DFT results

compound & symmetry & functional & distance to the next valence band [eV] \\
\hline
Cd$_2$HgF$_6$ & P4$_2$/mnm & r²SCAN & 0.00 \\